Calculated properties

Compound & Theory & Remark & Activation barrier relative to the adsorbed reactant [eV] \\
\hline
the reaction CCHCHCCCO* → CCHCHCC* + CO* on Mo(111) & r²SCAN+rVV10//rev-vdW-DF2 & the same calculation in rev-vdW-DF2 missed its lab check; the barrier may be too low, as DFT didn't follow the whole path & 0.70 \\